Compound & Symmetry & Case & Functional & Remark & Result \\
\hline
monoclinic zirconium oxide & P2₁/c, monoclinic & Ge_{Zr}, charge-state-specific ground-state geometry & DFT-HSE06 & not checked against measurements & relaxation volume (charge -2, Fermi level at the valence band top) 8.8 Å³; relaxation volume (charge -2, Fermi level at the conduction band bottom) 10.0 Å³; slope of the formation energy with tensile biaxial strain in the (001) plane (charge -2, Fermi level at the valence band top) -194 meV/%; slope of the formation energy with tensile strain under uniaxial stress along [100] (charge -2, Fermi level at the valence band top) -130 meV/% \\
beta-silicon nitride & - & B_{Si}, charge-state-specific ground-state geometry & DFT-HSE06 & not checked against measurements & relaxation volume (charge 0) -6.5 Å³ \\